## Sc₂BiO (001) surface (space group P4/nmm), 8.3 Å film
r²SCAN results
average distance from each atom to its closest neighbor: 2.321 angstrom
film thickness (nucleus to nucleus): 5.708 angstrom
shortest interatomic distance d_min: 2.050 angstrom

## Nb₃Al₂C (001) surface (space group P4₁32), 8.8 Å film
r²SCAN results
average distance from each atom to its closest neighbor: 2.280 angstrom
film thickness (nucleus to nucleus): 7.988 angstrom
shortest interatomic distance d_min: 1.969 angstrom